{"formula": "NiFe2I6Br2", "sg": "P-3", "xc": "r2SCAN+U+rVV10", "energy above the ground-state hull [meV/atom]": 151, "ρ [g/cm^3]": 4.43, "spin-orbit-corrected formation energy per atom [eV per atom]": -0.263}